DFT results

crystal & system & theory & remark & s-channel spin population in the atom's projector augmented-wave sphere [electrons] & atomic p spin population (PAW sphere) [electrons] & nd↑ − nd↓ in the atom's PAW sphere [electrons] \\
\hline
melt-quenched amorphous InGaZnO4 (quench rate 3 K/ps) & In atom (neighbours O at 2.05, 2.11, 2.13, 2.17, 2.42 and 2.43 Å; nearest metal Ga at 3.10 Å; 5.82 Å from the defect) at an O vacancy holding one H (charge 0; as H on metal; the missing O was bonded to 2 In, 1 Ga and 1 Zn; nearest metals Zn at 1.9 Å, Ga at 1.9 Å, In at 2.0 Å, In at 2.4 Å and Zn at 3.2 Å) & LAK on r²SCAN geometries & a learned potential made the glass; it may ionize in a larger cell; this form is never the stable one in HSE06 & 0.002 & 0.002 & 0.001 \\